Formula  System  Theory  Remark  Change in apparent activation energy relative to the clean surface, both measured from the gas phase [eV]
decomposition of surface-bound HCHO to surface-bound CH$_2$ and O on Mo(110) with 2.9 coadsorbed (CH$_3$)$_3$CN per nm²  1.75 nm² surface supercell  r2SCAN+rVV10//rev-vdW-DF2  the same calculation in rev-vdW-DF2 missed its lab check on clean surfaces' barriers; the clean surface's cell may differ in width  0.28
Ru(acac)2(CO)$_2$* ⟶ Ru(acac)2(CO)* + CO* over Ru(0001) at a precoverage of 15.7 Zn nm⁻²  1.59 nm² cell, acac: acetylacetonate  r2SCAN+rVV10//rev-vdW-DF2  the same calculation in rev-vdW-DF2 missed its lab check on clean surfaces' barriers; it binds differently on the clean surface  4.27
reaction Ir(MeCp)(chd)* → Ir(MeCp)* + chd* on Ir(211) precovered with 5.5 H per nm²  1.82 nm² cell, chd: 1,3-cyclohexadiene  r2SCAN+rVV10//rev-vdW-DF2  the same calculation in rev-vdW-DF2 missed its lab check on clean surfaces' barriers; the clean surface's value is doubtful  1.24
the reaction RhF6* → RhF5* + F* on Rh(111) precovered with 23.8 B per nm²  1.01 nm² cell  RPBE//rev-vdW-DF2  the layer has a lower arrangement that the search missed; the surface itself rearranges; counts from the reactant's rearranged layer; it binds differently on the clean surface; the top lies below the separated reactants or products  -4.32